Calculated properties

Q: What does hybrid DFT (HSE06) give for Cu₂FeS₄Sn in I4̄2m (remark: not the ground state)?
A: The magnetic moment is 0.5 μB/atom.